PBE0 gives scandium on the hafnium site next to an interstitial fluorine atom in monoclinic HfO2 (P21/c) (remark: Sc_Hf–F_i(0) can rearrange into a lower defect; the host may rearrange around Sc_Hf–F_i(0); Sc_Hf–F_i can rearrange into a lower defect; the host may rearrange around F_i(0); F_i can rearrange into a lower defect) a pairing energy ((Sc_Hf–F_i)^× from Sc_Hf^× + F_i^×, positive = bound) of 0.91 eV.